Calculated properties

Compound, Symmetry, System, Functional, Remark, Result
gas-phase reaction Ti(vinyl)(OMe)3 → TiH(OMe)3 + C2H2, -, -, transition-state theory on CCSD(T)//PBE0-D3(BJ), not checked against measurements, log10(k∞/s⁻¹) at 200 °C -9.4; log10(k∞/s⁻¹) at 300 °C -5.4; log10(k∞/s⁻¹) at 400 °C -2.5
rutile TiO2, "P4_2/mnm, #136", cobalt interstitial, DD-RSH-CAM, a lower state may be missing; a charge may not be stable; a further charge may be stable; this method missed its lab check, highest stable charge state 4 e
zinc-blende SiC, -, -, RPBE//rev-vdW-DF2, not checked against measurements, enthalpy of formation at 298 K (harmonic approximation) -0.188 eV atom⁻¹
zinc-blende AlAs, -, "chlorine on the arsenic site, charge +2", PBEsol, -, d(Cl–Al) to the closest Al atom 2.66 angstrom; distance from Cl to each of its 2nd to 4th closest Al neighbours 2.71 angstrom